DFT results

crystal & space group & case & method & remark & result \\
\hline
the reaction SiH3CH3* → SiH2CH3* + H* on Si-terminated Mo3Si(110) precovered with 17.7 F per nm² & - & 1.35 nm² cell & harmonic transition-state theory on r2SCAN+rVV10//rev-vdW-DF2 & the same calculation in rev-vdW-DF2 missed its lab check on clean surfaces' barriers; the surface itself rearranges; the layer rearranges into a higher form than its reference, and a lower one may exist; an adsorbed state may be short-lived & 300 °C reverse rate constant per site at unit coverages, log10(k/s⁻¹) 0.8 \\
HfO2 & Pca21 & Al on Hf's site next to Sc on Hf's site, charge -1, spin 1/2, about C1 symmetry, nucleus: Sc with 7 O at 2.04 to 2.57 Å, part of the defect, 2.57 Å from the atom with the most spin & PBEsol on HSE06 geometries & transition-metal guests' couplings missed their lab check; this charge is never the stable one; the electron may be partly the host's own & ⁴⁵Sc isotropic hfc constant -4.65 MHz; (A∥ − a_iso)/2 for the ⁴⁵Sc nucleus 1.11 MHz \\
low-cristobalite SiO2(101) covered with OCH3 at an areal density of 4.9 nm⁻² & - & surface O atom (bonded to H and Si; donating an H bond to Br; 1.3 Å below the adsorbate-free surface's top heavy atom) beside reacted HBr (split into CH3Br (with CH3 from the slab, with no bond to the surface) and H (on O)), 0.61 nm⁻² coverage & r2SCAN on r2SCAN+rVV10 geometries & other products may be lower & net Bader charge of the oxygen atom in the ground state -1.47 e; Q_Bader of O (final state, incl. core-hole charge) -0.85 e \\
Sr- and W-codoped o-Hf0.5Zr0.5O2 (Pca2₁), Sr at 6.25% and W at 6.25% of the cation sublattice & - & unstressed, disorder represented by a single Hf14Zr14Sr2W2O64 quasirandom cell & GGA-PBEsol & - & mean static k value at fixed strain 27.0; long-axis (a) static dielectric constant, strain-clamped 23.1; static relative permittivity εr along the b axis at constant strain 30.3; static dielectric tensor component ε33 at fixed strain, with 3 along the polar axis c 27.7 \\